DFT results

According to r2SCAN with HSE06 band edges, H in an interstitial position in orthorhombic perovskite strontium zirconate (Pnma) (growth conditions giving the lowest defect formation energy) has an energy of formation for net charge +1 with the electron chemical potential at the VBM of -1.84 eV and an energy of formation for net charge -1 with the electron chemical potential at the VBM of 6.35 eV.

At the r2SCAN+rVV10 with HSE06 band edges level, Cd on Sn's site in Ag2CdSnS4 (I-42m) (in the growth that favours it most) shows an E_form (EF at midgap) of 1.78 eV.